Simulation summary

SrPbCl₂I₂ (space group P-1) was studied in rVV10 (remark: without LO-TO splitting), where its maximum zone-center phonon frequency (no LO-TO splitting) equals 190 cm⁻¹.
Within SevenNet-0 (machine-learned potential), Ga₂Al₂Sb₃P₇ (space group Imm2) (remark: without LO-TO splitting) is found to have a maximum zone-center phonon frequency (no LO-TO splitting) of 377 cm⁻¹.
Within MACE-MPA-0 (machine-learned potential), MgHgSn₂P₄ (space group I-4) (uniaxial [001] strain of +1.6%, laterally clamped) (remark: without LO-TO splitting) is found to have a maximum zone-center phonon frequency (no LO-TO splitting) of 335 cm⁻¹.
BaAlP₂O₈ (space group P-3m1) was studied in DFT-LDA (remark: without LO-TO splitting), where its maximum zone-center phonon frequency (no LO-TO splitting) equals 1083 cm⁻¹.
NbSbS (space group Immm) was studied in r2SCAN meta-GGA (remark: without LO-TO splitting), where its maximum zone-center phonon frequency (no LO-TO splitting) equals 302 cm⁻¹.
Within PET-OMat-S (machine-learned potential), HfTiAg₄Al₂ (space group P-6m2) (remark: without LO-TO splitting) is found to have a maximum zone-center phonon frequency (no LO-TO splitting) of 288 cm⁻¹.
Within PET-OMat-S (machine-learned potential), Nb₃W₂Mo (space group P2/m) (+2.25% axial strain in the [001] direction) (remark: without LO-TO splitting) is found to have a maximum zone-center phonon frequency (no LO-TO splitting) of 230 cm⁻¹.
MgZn₄O₅ (space group I4/mmm) (biaxial ε∥ = -0.75%, (100) plane) was studied in DFT (PBEsol) (remark: without LO-TO splitting), where its maximum zone-center phonon frequency (no LO-TO splitting) equals 561 cm⁻¹.
Sr₃Ag₂Zn₂P₄ (space group P-3m1) was studied in HSE06 hybrid DFT (remark: without LO-TO splitting), where its maximum zone-center phonon frequency (no LO-TO splitting) equals 294 cm⁻¹.
Within SevenNet-l3i5 (machine-learned potential), Mo₃Rh₂Pt (space group P3m1) (remark: without LO-TO splitting) is found to have a maximum zone-center phonon frequency (no LO-TO splitting) of 237 cm⁻¹.
Within DFT (PBEsol), Mn4Fe2GeSi (space group P-4m2) (at 8 GPa) (remark: doubtful; without LO-TO splitting) is found to have a maximum zone-center phonon frequency (no LO-TO splitting) of 389 cm⁻¹.
RuIn₃ (space group P4₂/mnm) (+2.4% axial strain in the [110] direction) was studied in MACE-MPA-0 (machine-learned potential) (remark: without LO-TO splitting), where its maximum zone-center phonon frequency (no LO-TO splitting) equals 223 cm⁻¹.
SrCu₂Ga (space group C2/m) was studied in r2SCAN meta-GGA (remark: without LO-TO splitting), where its maximum zone-center phonon frequency (no LO-TO splitting) equals 224 cm⁻¹.
PtCuAl (space group Ama2) was studied in PET-MAD-S 1.6 (machine-learned potential) (remark: without LO-TO splitting), where its maximum zone-center phonon frequency (no LO-TO splitting) equals 301 cm⁻¹.
Within rVV10, Li2Al2SeTe3 (space group P3m1) (on the lattice of In2Al2SeTe3) (remark: without LO-TO splitting) is found to have a maximum zone-center phonon frequency (no LO-TO splitting) of 344 cm⁻¹.
AlZr3Ti2 (space group P4/mmm) was studied in EAM (force field) (remark: without LO-TO splitting), where its maximum zone-center phonon frequency (no LO-TO splitting) equals 247 cm⁻¹.
Within DFT (PBEsol), Na3AgF3Br (space group Pm-3m) (remark: without LO-TO splitting) is found to have a maximum zone-center phonon frequency (no LO-TO splitting) of 354 cm⁻¹.
TaPd₂ (space group Immm) was studied in DFT-LDA (remark: without LO-TO splitting), where its maximum zone-center phonon frequency (no LO-TO splitting) equals 219 cm⁻¹.
Within r2SCAN meta-GGA, InGaAl4N6 (space group Cm) (remark: without LO-TO splitting) is found to have a maximum zone-center phonon frequency (no LO-TO splitting) of 785 cm⁻¹.
Mn₄Zn₃GaSi₄ (space group Amm2) was studied in PET-OMat-S (machine-learned potential) (remark: without LO-TO splitting), where its maximum zone-center phonon frequency (no LO-TO splitting) equals 379 cm⁻¹.
CdLaAg2 (space group R-3m) was studied in DFT (PBEsol) (remark: without LO-TO splitting), where its maximum zone-center phonon frequency (no LO-TO splitting) equals 141 cm⁻¹.
rhombohedral BiFeO3 (space group R3c) (-1% biaxial strain in the (0001) plane) was studied in MACE-MPA-0 (machine-learned potential) (remark: without LO-TO splitting), where its maximum zone-center phonon frequency (no LO-TO splitting) equals 540 cm⁻¹. Experimentally, unstrained BiFeO3 (R3c) has a highest zone-centre phonon of 598.84 cm⁻¹ (E mode, highest Raman-active mode).
LiZn₂InO₄ (space group I-42m) was studied in optB88-vdW (remark: without LO-TO splitting), where its maximum zone-center phonon frequency (no LO-TO splitting) equals 554 cm⁻¹.
InAlP2 (space group I-42d) (-1.5% biaxial strain in the (001) plane) was studied in rVV10 (remark: without LO-TO splitting), where its maximum zone-center phonon frequency (no LO-TO splitting) equals 433 cm⁻¹.
La₂AlGe (space group Amm2) was studied in HSE06 hybrid DFT (remark: without LO-TO splitting), where its maximum zone-center phonon frequency (no LO-TO splitting) equals 275 cm⁻¹.
SrGeNb₂O₈ (space group C2/m) (-3% (001) biaxial strain, out-of-plane dimension fixed) was studied in PET-OMAD-S (machine-learned potential) (remark: without LO-TO splitting), where its maximum zone-center phonon frequency (no LO-TO splitting) equals 897 cm⁻¹.
ScZn₂ (space group P6/mmm) (biaxial ε∥ = -3%, (0001) plane) was studied in DFT (PBEsol) (remark: without LO-TO splitting), where its maximum zone-center phonon frequency (no LO-TO splitting) equals 260 cm⁻¹.
SrCaSn₂O₆ (space group Imm2) was studied in SevenNet-0+D3(BJ) (machine-learned potential) (remark: without LO-TO splitting), where its maximum zone-center phonon frequency (no LO-TO splitting) equals 732 cm⁻¹.
Hf₂RuZn (space group P4/mmm) was studied in HSE06 hybrid DFT (remark: without LO-TO splitting), where its maximum zone-center phonon frequency (no LO-TO splitting) equals 176 cm⁻¹.
Ta8Au (space group I4/mmm) was studied in EAM (force field) (remark: without LO-TO splitting), where its maximum zone-center phonon frequency (no LO-TO splitting) equals 155 cm⁻¹.
Within DFT (PBEsol), In3AlSb4 (space group P3m1) (remark: without LO-TO splitting) is found to have a maximum zone-center phonon frequency (no LO-TO splitting) of 301 cm⁻¹.
Within r2SCAN+D3(BJ)-ATM, Rb₂HOCl (space group P2₁/m) (remark: without LO-TO splitting) is found to have a maximum zone-center phonon frequency (no LO-TO splitting) of 3774 cm⁻¹.